DFT results

Calculations on RuO4 adsorbed on a full inhibitor layer of octylphosphonic acid (bound by OctPO3H2 → PC8H18O3* + ½ H2; 5.4 per nm²) on clean Cu(111) surface (1.48 nm² supercell) with r2SCAN+rVV10 yield a shortest Ru–H distance between the molecule and an inhibitor (Ru in the molecule, H in the inhibitor) of 3.02 Å, a vertical distance of the precursor's Ru above the undisturbed layer's highest heavy atom of 1.6 Å and a net Bader charge of the adsorbed molecule of -0.29 e.